{"formula": "freestanding (110)-oriented HfO2 thin film 8 cation layers thick, cut from the ferroelectric orthorhombic Pca2_1 phase", "case": "polar axis c, with 1 NH3 taken up on each face per 36 Å² cell", "xc": "r2SCAN on r2SCAN+rVV10 geometries", "remark": "not checked against measurements; sensitive to the arrangement of H", "absolute electrostatic potential energy difference between the vacuum regions on either side of the slab [eV]": 0.01}
{"formula": "α-cristobalite SiO2(101) surface with 4.9 single silanol groups per nm²", "case": "C atom (in C12H34HfN4; bonded to 3 H and N; C-N 1.48 Å; one of 3 alike) of reacted Hf(NEtMe)4 (turned into C12H34HfN4 (with H2 from the slab, on O)), coverage 0.61 per nm²", "xc": "r2SCAN ΔSCF on r2SCAN+rVV10 geometries", "remark": "its lab check passed, but had no case like this; other products may be lower", "C 1s BE (vs. E_vac of the adsorbate-free surface, one-point calibration to experiment) [eV]": 291.43}
{"formula": "the gas-phase ligand exchange MoO2(acac)2 + AlH3 → MoH(O)2(acac) + AlH2(acac)", "case": "acac: acetylacetonate", "xc": "PBE0-D3(BJ)//ωB97X-D3(BJ)", "remark": "not checked against measurements", "enthalpy of reaction at 298 K [kJ/mol]": -146.0}
{"formula": "orthorhombic LuSi", "sg": "Cmcm", "case": "0.2 at.% excess Lu", "xc": "r2SCAN + transition-state theory with r2SCAN vibrations", "remark": "this method missed its lab check on diffusion in compounds; a lower path may exist", "Ea of Lu net-transport diffusivity (not tracer) at 300 °C, ∥ c [eV]": 2.33, "base-10 logarithm of the net-transport diffusion coefficient of lutetium along [001], as distinct from its tracer value, in cm²/s at 100 °C": -35.5, "base-10 logarithm of the net-transport diffusion coefficient of lutetium along [001], as distinct from its tracer value, in cm²/s at 300 °C": -24.4, "base-10 logarithm of the net-transport diffusion coefficient of lutetium along [001], as distinct from its tracer value, in cm²/s at 400 °C": -21.4, "pre-exponential factor of the net-transport (non-tracer) diffusion coefficient of Lu along the c axis [cm²/s]": 0.0001, "activation volume of the non-tracer, net-transport diffusivity of Lu in the [001] direction [atomic volumes]": 0.35}